Ta2O5 (Cmmm) was studied in LDA (remark: doubtful: it includes the strain energy of another functional's geometry), where its energy relative to the Pmmn structure equals -1.07 meV/atom.